First-principles data

* a-In–Ga–Zn–O with cation ratio In:Ga:Zn = 1:4:1, Ga atom (neighbours O at 1.83, 1.89 and 1.91 Å; H at 1.55 Å; nearest metal Zn at 3.12 Å; 1.55 Å from the defect) at an O vacancy with one H 2.5 Å away (charge +1; as H on metal; the missing O was bonded to 3 Ga; the metals nearest to the vacant site are Ga at 1.8 Å, Ga at 2.2 Å, Ga at 2.3 Å, Zn at 2.8 Å and Ga at 3.1 Å): r²SCAN ΔSCF (remark: not checked against measurements; a learned potential made the glass; without the cell's charged background, about 0.2 eV higher per unit of positive charge) Ga 2p chemical shift in binding energy, referenced to the average of all Ga sites in the defect-free film -0.27 eV
* β-Ga2O3 in C2/m, no. 12, tin–carbon defect pair (Sn_Ga–C_O), charge -1, on the O site with 4 Ga at 1.87 to 2.07 Å and the Ga site with 6 O at 1.94 to 2.07 Å, atom: Ga with 1 C at 1.93 Å and 5 O at 1.93 to 2.43 Å, 1.9 Å from the defect: r²SCAN ΔSCF (remark: such values missed their lab check, which had only other elements) Ga 2p XPS chemical shift vs. the equivalent site in the defect-free crystal -1.05 eV, Ga 2p binding energy minus its site-averaged value in the defect-free lattice -1.09 eV, initial-state term of ΔE_B(Ga 2p) (defective minus perfect crystal, same site) -0.74 eV, final-state relaxation contribution to the Ga 2p BE shift from the perfect-lattice value at the same site -0.31 eV
* amorphous GaZnO_x (Ga/Zn = 1/1), Ga atom (neighbours O at 1.84, 1.85 and 1.93 Å; H at 1.71 Å; nearest metal Ga at 2.86 Å; 1.71 Å from the defect) at an O vacancy holding two H (charge +2; as one H on metal and a hydroxyl; the missing O was bonded to 2 Ga and 1 Zn; nearest metals Ga at 1.9 Å, Ga at 1.9 Å, Ga at 3.5 Å, Zn at 3.8 Å and Ga at 3.8 Å): HSE06 ΔSCF on r²SCAN geometries (remark: not checked against measurements; a learned potential made the glass; includes a lasting rearrangement of the glass; without the cell's charged background, about 0.2 eV higher per unit of positive charge) Ga 2p chemical shift in binding energy, referenced to the average of all Ga sites in the defect-free film 0.70 eV
* amorphous InGaO_x (In/Ga = 1/1), Ga atom (with a share of the trapped electrons; neighbours O at 1.91, 1.93 and 1.94 Å; nearest metal Ga at 2.45 Å; 1.86 Å from the defect) at an O vacancy (charge 0; the missing O was bonded to 3 Ga; nearest metals Ga at 1.4 Å, Ga at 1.9 Å, Ga at 2.3 Å, In at 3.4 Å and Ga at 3.7 Å): LAK ΔSCF on r²SCAN geometries (remark: not checked against measurements; a learned potential made the glass) Ga 2p chemical shift in binding energy, referenced to the average of all Ga sites in the defect-free film -0.48 eV
* amorphous GaZnO_x (Ga/Zn = 5/1), Ga atom (with a share of the trapped electrons; neighbours O at 1.78, 1.96 and 2.01 Å; nearest metal Ga at 2.38 Å; 3.2 Å from the defect) at interstitial H (charge -1; as a hydroxyl; nearest metals Ga at 2.4 Å, Ga at 2.5 Å, Ga at 2.9 Å, Ga at 3.0 Å and Ga at 3.2 Å): r²SCAN ΔSCF (remark: not checked against measurements; a learned potential made the glass; metals trap two of the electrons; includes a lasting rearrangement of the glass; without the cell's charged background, about 0.2 eV higher per unit of positive charge) Ga 2p chemical shift in binding energy, referenced to the average of all Ga sites in the defect-free film -0.84 eV
* amorphous GaZnO_x (Ga/Zn = 1/2), Ga atom (with a share of the trapped electrons; neighbours O at 1.89, 2.01 and 2.04 Å; nearest metal Zn at 2.61 Å; 1.65 Å from the defect) at an O vacancy holding one H (charge -1; as H on metal; the missing O was bonded to 1 Ga and 3 Zn; nearest metals Ga at 1.7 Å, Zn at 1.9 Å, Zn at 2.1 Å, Zn at 2.3 Å and Ga at 3.5 Å): LAK ΔSCF on r²SCAN geometries (remark: not checked against measurements; a learned potential made the glass; metals trap two of the electrons, and in HSE06 such forms are almost never as stable as charge +1; without the cell's charged background, about 0.2 eV higher per unit of positive charge) Ga 2p chemical shift in binding energy, referenced to the average of all Ga sites in the defect-free film -0.40 eV
* amorphous InGaO_x (In/Ga = 1/5), Ga atom (neighbours O at 1.84, 1.93, 1.96 and 1.98 Å; H at 1.71 Å; nearest metal Ga at 2.66 Å; 1.71 Å from the defect) at interstitial H (charge -1; as H on metal; nearest metals Ga at 1.7 Å, Ga at 1.8 Å, Ga at 2.7 Å, Ga at 3.2 Å and Ga at 3.2 Å): LAK ΔSCF on r²SCAN geometries (remark: not checked against measurements; a learned potential made the glass; usually not the lowest form at this charge; without the cell's charged background, about 0.2 eV higher per unit of positive charge) Ga 2p chemical shift in binding energy, referenced to the average of all Ga sites in the defect-free film -0.30 eV
* Al0.25Ga0.75N coherently grown on (0001)-oriented GaN, Ga atom (bonded to 3 N at 1.88 Å; 2.0 Å from the defect's centre; 6.0 Å into the GaN from the interface at the N face (000-1) of GaN) at interstitial H (charge +1; 5.0 Å into the GaN from the interface at the Ga face (0001) of GaN) in a stack: PBEsol ΔSCF on HSE06 geometries (remark: atoms' shifts narrowly missed their lab check; one small model of the interface; the alloy is an ordered stand-in) Ga 2p CLS vs. the mean BE in the defect-free GaN interior 1.05 eV, initial-state contribution to the Ga 2p core-level shift relative to the mean line position inside defect-free GaN 1.20 eV, screening part of ΔBE(Ga 2p) vs. avg. BE inside defect-free GaN -0.15 eV
* amorphous InGaO_x (In/Ga = 1/2), Ga atom (neighbours O at 1.86, 1.91, 1.98, 2.00 and 2.14 Å; nearest metal Ga at 2.81 Å; 3.72 Å from the defect) at an O vacancy (charge +2; the missing O was bonded to 1 In and 2 Ga; nearest metals Ga at 1.8 Å, In at 2.1 Å, Ga at 2.6 Å, Ga at 3.2 Å and In at 3.3 Å): HSE06 ΔSCF on r²SCAN geometries (remark: not checked against measurements; a learned potential made the glass; includes a lasting rearrangement of the glass; without the cell's charged background, about 0.2 eV higher per unit of positive charge) Ga 2p chemical shift in binding energy, referenced to the average of all Ga sites in the defect-free film 0.73 eV
* a-In–Ga–Zn–O with cation ratio In:Ga:Zn = 1:3:2, Ga atom (neighbours O at 1.82, 1.84, 1.84 and 1.86 Å; nearest metal Ga at 2.94 Å), defect-free, quenched sample 8: HSE06 ΔSCF on r²SCAN geometries (remark: not checked against measurements; a learned potential made the glass) Ga 2p chemical shift in binding energy, referenced to the average of all Ga sites in the defect-free film -0.28 eV